Computed values

Compound; System; Method; Remark; Result
HfO2:Be (Pca2₁, 3.12% cation-site substitution, 1.56% of O sites vacant for charge balance); clamped to the polar phase's (001) plane at +2% biaxial strain, in its own lowest orientation, one quasi-random Hf31BeO63 cell; HSE06 on r²SCAN+rVV10 geometries; not checked against measurements; computed E_gap (counting any defect levels) 5.49 eV
monoclinic HfO2, space group P21/c, with Y on 6.25% and V on 6.25% of cation sites; stress-free, one quasi-random Hf28Y2V2O64 cell; HSE06 on r²SCAN+rVV10 geometries; not checked against measurements; computed E_gap (counting any defect levels) 3.18 eV
parallel bilayer of CdI2-type ZnBr2 on GaSe in AbbA BcA stacking; sites lettered from the bottom, anions in capitals, strained to a common lattice; optB86b-vdW; not checked against measurements; computed E_gap 1.91 eV
Sr,Nb co-doped antipolar orthorhombic Pbca Hf0.5Zr0.5O2 with 6.25% Sr and 12.5% Nb on the cation sites; stress-free, one quasi-random Hf13Zr13Nb4Sr2O64 cell; HSE06 on r²SCAN+rVV10 geometries; not checked against measurements; computed E_gap (counting any defect levels) 4.03 eV
bilayer In2S3 in the α-In2Se3 structure with oppositely polarized layers (octahedral sides inward, AbBcA BaCcB stacking); at -2% biaxial strain, sites lettered from the bottom, anions in capitals; HSE06 on r²SCAN+rVV10 geometries; "not checked against measurements; a layer's own planes slip at some shifts, so it may keep its form only by symmetry"; computed E_gap 2.00 eV
antipolar orthorhombic (Pbca) ZrO2 doped with 12.5 cat.% Ce; clamped to the polar phase's (001) plane at -2% biaxial strain, in its own lowest orientation, one quasi-random Zr28Ce4O64 cell; HSE06 on r²SCAN+rVV10 geometries; not checked against measurements; computed E_gap (counting any defect levels) 4.00 eV
rock salt-type AlN:Li,Ta (16.7% Li, 16.7% Ta, relative to all cations); stress-free, one quasi-random Al32Li8Ta8N48 cell; PBEsol; the same calculation in HSE06 missed its lab check; computed E_gap (counting any defect levels) 0.86 eV
La,Ta-codoped polar orthorhombic ZrO2 (Pca2₁) with 6.25% La and 6.25% Ta on the cation sites; (001) film at +2% biaxial strain, one quasi-random Zr28La2Ta2O64 cell, lowest unconstrained path found for polarization reversal in 32 formula units; HSE06 on r²SCAN+rVV10 geometries; -; computed E_gap (at the transition state) 5.46 eV
Pca2₁ Hf0.5Zr0.5O2 with an uncompensated oxygen-vacancy concentration of 3.12% of the O sublattice; (111) film at 0% biaxial strain, one quasi-random Hf16Zr16O62 cell, lowest unconstrained path found for polarization reversal in 32 formula units; HSE06 on r²SCAN+rVV10 geometries; -; computed E_gap (at the transition state) 2.56 eV
Lu-doped antipolar orthorhombic Pbca HfO2 with 6.25% Lu on the cation sites and 1.56% charge-compensating O vacancies on the O sites; clamped to the polar phase's (111) plane at -2% biaxial strain, in its own lowest orientation, one quasi-random Hf30Lu2O63 cell; r²SCAN+rVV10; not checked against measurements; computed E_gap (counting any defect levels) 3.72 eV
B1 BaO with 2 substitutional Mg on the Ba sublattice per 16-formula-unit supercell; one quasi-random cell, stress-free, space group Cm; DD-PBE0 on r²SCAN+rVV10 geometries; not checked against measurements; computed E_gap 4.43 eV
HfO2 in the orthorhombic Pbcn structure with 6.25% Al and 3.12% Mo substitution on the cation sublattice; stress-free, one quasi-random Hf29Al2MoO64 cell; HSE06 on r²SCAN+rVV10 geometries; not checked against measurements; computed E_gap (counting any defect levels) 3.46 eV
Pbcn-phase HfO2 with 1.56% uncompensated O vacancies on the O sublattice; clamped to the polar phase's (001) plane at 0% biaxial strain, in its own lowest orientation, Hf32O63 cell; r²SCAN+rVV10; not checked against measurements; computed E_gap (counting any defect levels) 2.11 eV
polar orthorhombic (Pca21) HfO2 with La on 6.25% of the cation sites and compensating vacancies on 1.56% of the O sites; (111) film at +3% biaxial strain, one quasi-random Hf30La2O63 cell; LDA; not checked against measurements; computed E_gap (counting any defect levels) 3.56 eV
layered hexagonal (held flat) AlN with Zr on 6.25% of the cation sites and compensating vacancies on 2.08% of the cation sites; clamped to the wurtzite phase's (0001) plane at +3% biaxial strain, one quasi-random Al44Zr3N48 cell; r²SCAN; the same calculation in HSE06 missed its lab check; computed E_gap (counting any defect levels) 2.99 eV
wurtzite-structure AlN containing 12.5 at.% gallium and 12.5 at.% lanthanum relative to total cations; stress-free, one quasi-random Al36Ga6La6N48 cell, lowest unconstrained path found for polarization reversal in 48 formula units; HSE06 on r²SCAN+rVV10 geometries; -; computed E_gap (at the transition state) 3.30 eV
single-layer SnS2 stacked on polar single-layer In2Te3 with the α-In2Se3 structure; 2×2 on √3×√3 cells, rotated by 30°, the polar layer strained to fit, the polar layer's dipole towards SnS2, which lies on its fourfold side; rev-vdW-DF2 with spin-orbit coupling; "not checked against measurements; rough, as the gap is nearly or fully closed; a negative gap means that bands overlap"; computed E_gap -0.06 eV
Al,W-codoped polar orthorhombic HfO2 (Pca2₁) with 6.25% Al and 3.12% W on the cation sites; stress-free, one quasi-random Hf29Al2WO64 cell; HSE06; not checked against measurements; computed E_gap (counting any defect levels) 4.21 eV
antipolar orthorhombic (Pbca) Hf0.5Zr0.5O2 with Al on 6.25% of the cation sites and compensating vacancies on 1.56% of the O sites; clamped to the polar phase's (001) plane at +1% biaxial strain, in its own lowest orientation, one quasi-random Hf15Zr15Al2O63 cell; HSE06 on r²SCAN+rVV10 geometries; not checked against measurements; computed E_gap (counting any defect levels) 5.29 eV
wurtzite-structure AlN containing 8.33 at.% zinc and 8.33 at.% hafnium relative to total cations; (0001) film at -1% biaxial strain, one quasi-random Al40Zn4Hf4N48 cell, uniform polarization reversal through the layered hexagonal structure; HSE06 on r²SCAN+rVV10 geometries; -; computed E_gap (at the transition state) 3.26 eV
wurtzite-structure AlN containing 4.17 at.% indium and 4.17 at.% yttrium relative to total cations; stress-free, one quasi-random Al44In2Y2N48 cell; HSE06 on r²SCAN+rVV10 geometries; this method missed its lab check; computed E_gap (counting any defect levels) 4.92 eV
Al,Ta-codoped polar orthorhombic Hf0.5Zr0.5O2 (Pca2₁) with 6.25% Al and 6.25% Ta on the cation sites; (001) film at 0% biaxial strain, one quasi-random Hf14Zr14Al2Ta2O64 cell, uniform polarization reversal with oxygen crossing the cation planes, through Pbcm; HSE06 on r²SCAN+rVV10 geometries; -; computed E_gap (at the transition state) 5.23 eV
tetragonal (P42/nmc) HfO2 with S on 6.25% of the anion sites; stress-free, Hf32O60S4 cell; HSE06 on r²SCAN+rVV10 geometries; "not checked against measurements; the tetragonal cell is distorted, and is tetragonal only on average"; computed E_gap (counting any defect levels) 4.46 eV
o-ZrO2 (Pca2_1) anion-codoped with N (1.56% of the anion sites) and F (1.56% of the anion sites); stress-free, Zr32O62NF cell, uniform polarization reversal with the polar and spacer layers swapping roles; HSE06 on r²SCAN+rVV10 geometries; -; computed E_gap (at the transition state) 5.06 eV
PtSe2-supported ZrSSe layer (S-Zr-Se upward) in AbC AcB registry; sites lettered from the bottom, anions in capitals, strained to a common lattice; rev-vdW-DF2 with spin-orbit coupling; not checked against measurements; computed E_gap 0.20 eV
calcium-doped ZnS, hexagonal BN-like polymorph with planarity enforced, 16.7% cation-site doping; stress-free, one quasi-random Zn40Ca8S48 cell; HSE06 on r²SCAN+rVV10 geometries; this method missed its lab check; computed E_gap (counting any defect levels) 2.62 eV
Pca2₁ Hf0.5Zr0.5O2 with 6.25% Sc on cation sites and 3.12% Cl on anion sites; stress-free, one quasi-random Hf15Zr15Sc2O62Cl2 cell, uniform polarization reversal through the tetragonal structure; HSE06 on r²SCAN+rVV10 geometries; the tetragonal structure is distorted; computed E_gap (at the transition state) 5.42 eV
bilayer of GaSe-type Ga2SSe (S-Ga-Ga-Se from the bottom) in AbbA CbbC stacking; sites lettered from the bottom, anions in capitals; rev-vdW-DF2 with spin-orbit coupling; not checked against measurements; computed E_gap 1.54 eV